First-principles data

At the rev-vdW-DF2 level, the Sn_Ru defect 2.2 Å beneath the CsCl-type RuSi(110) surface with mixed Ru/Si termination (remark: this method missed its lab check on pure metals; metastable, as a structure with a displaced host atom lies over 1 eV lower) shows a substitution energy referenced to solid α-Sn and solid Ru of 3.72 eV and a ΔE$_{seg}$ (this site minus the equivalent site at 4.2 Å depth) of -1.05 eV.
At the r²SCAN+rVV10 level, one In atom on free-standing monolayer h-BN with a divacancy (remark: this method missed its lab check) shows a maximum binding energy over all sites, relative to the free atom (positive = bound) of 5.09 eV, a relative energy of the permeation transition state (reference: isolated atom) of -4.66 eV, an energy relative to bulk In at its deepest site of -2.44 eV, an energy change on moving one In atom from the bulk to the transition state for crossing the sheet of -2.02 eV, a ΔE$_{min}$ (ref. adatom on pristine sheet) of -4.77 eV and an energy at the top of the pass-through path measured from the adatom state on the pristine monolayer of -4.34 eV.
According to r²SCAN+rVV10//rev-vdW-DF2, the reaction SiBr* → Br* + Si* on Mo/Si-terminated tetragonal MoSi2(110) (remark: the same calculation in rev-vdW-DF2 missed its lab check) has a forward activation barrier from the adsorbed reactant of 0.08 eV.
At the RPA@PBEsol//r²SCAN+rVV10 level, the reaction O(surface) + 2 HF(g) → 2 F(surface) + H2O(g) on initially bare α-MoO3(010), after replacing 7.0 O per nm² by 2 F each (1.29 nm² cell) (remark: not checked against measurements; a rebuilt layer, which a real surface needn't reach; the slab may be too thin) shows an avg. reaction energy, zero to current coverage of -0.14 eV.